compound	symmetry	system	method	result
B2 VRu	Pm-3m, cubic	Ni_V center, 1 in 16	r2SCAN meta-GGA	lattice parameter a 2.981 Å; mean dopant–neighbour distance over the 8 closest atoms 2.635 Å; per-atom volume change ΔV/V0 -0.539 %
ScHOSe	P21/m, monoclinic	-	HSE06 hybrid DFT	lattice parameter a 5.438 Å; b lattice parameter 3.745 Å; unit-cell edge length c 6.164 Å; mass density 4.077 g/cm3; average distance from each atom to its closest neighbor 1.697 Å; average distance d_avg from Sc to the 3 nearest atoms 2.205 Å
Ti2VCN2	I4/mmm	-	r2SCAN meta-GGA	lattice parameter a 2.960 Å; unit-cell edge length c 12.79 Å
Ti3NbC2N2	Cmmm	-	r2SCAN meta-GGA	lattice parameter a 6.117 Å; b lattice parameter 8.636 Å; unit-cell edge length c 3.062 Å